DFT results

| formula | space group | method | small-sphere absorption in water over the 400–700 nm range [μm²/μm³] | small-sphere absorption in water over the 700–1350 nm range [μm²/μm³] |
|---|---|---|---|---|
| ScPtSi2 | Pnma | r2SCAN | 14 | 6.6 |
| YNi4B | P6/mmm | r2SCAN | 17 | 4.5 |
| Ga$_2$ZnY | No. 63 | r2SCAN | 11 | 4.5 |
| Mg4Pd2Zn3 | P-3m1 | r2SCAN | 13 | 4.7 |
| Sn$_2$AlInSr$_3$ | No. 44 | r2SCAN | 12 | 4.1 |
| Sc$_2$Y$_2$Si$_2$O | No. 139 | r2SCAN | 17 | 6.4 |
| Ga$_4$Rh$_4$La$_3$ | No. 12 | r2SCAN | 17 | 5.4 |
| Zr2Rh2In | P4/mbm | r2SCAN | 13 | 5.4 |
| V$_6$CN$_3$ | No. 146 | r2SCAN | 14 | 4.2 |
| Zn$_4$NiSc | No. 12 | r2SCAN | 16 | 4.3 |
| RuHoB$_2$ | No. 62 | r2SCAN | 13 | 4.5 |
| NiMo$_2$B$_2$ | No. 127 | r2SCAN | 11 | 3.8 |
| A15 Mo3Si | Pm-3n | r2SCAN | 8.6 | 4.3 |
| In$_5$La$_6$Ge | No. 65 | r2SCAN | 18 | 5.4 |
| Y$_6$Te$_5$Se | No. 12 | r2SCAN+rVV10 | 26 | 9.2 |
| PtHfSi | No. 62 | r2SCAN | 12 | 2.9 |